Task: estimate the ωB97M-V/SMD//B3LYP-D4 with 12 explicit outer waters result for the water-solvated [Hf(C4H3O5)(OH)(H2O)3] complex (capped octahedral, singlet, ligand bound by 1 alcohol O and 2 carboxyl O; ligand, in any protonation state: L-malate).
Answer: total intrinsic atomic orbital (IAO) charge on the outer waters 0.06 e

Q: What does ωB97M-V/SMD//B3LYP-D4 with 12 explicit outer waters give for aqueous [Hf(C7H4O3)(OH)4]²⁻ (octahedral, singlet, ligand bound by 1 carboxyl O and 1 phenolic O; ligand, in any protonation state: salicylate)?
A: The total intrinsic atomic orbital (IAO) charge on the outer waters is -0.63 e.

Task: estimate the ωB97M-V/SMD//B3LYP-D4 with 12 explicit outer waters result for aqueous [RuO2(H2PO4)(OH)(H2O)] (trigonal bipyramidal, singlet, ligand bound by 1 phosphoryl O, protonated at phosphoryl O ×2; ligand, in any protonation state: phosphate) (remark: a closed shell was kept, though an open one is lower).
Answer: total intrinsic atomic orbital (IAO) charge on the outer waters 0.31 e

Q: What does ωB97M-V/SMD//B3LYP-D4 with 12 explicit outer waters give for [Sn(C2HO4)(H2O)3]+ (solvent: water) (roughly square pyramidal, singlet, ligand bound by 2 carboxyl O, protonated at carboxyl O; ligand, in any protonation state: oxalate)?
A: The total intrinsic atomic orbital (IAO) charge on the outer waters is 0.44 e.